Calculated properties

## RhZnSb (F-43m), neutral Sb vacancy, 24-atom cell
optB88-vdW results
DOS within ~0.4 eV of E_F: 0.534 states/eV per atom

## Ti2In5 (P4/mbm, no. 127), Nb_In (site 2 of 2), doped with 5% niobium
MS-PBEl results
DOS within ~0.4 eV of E_F: 0.689 states/eV per atom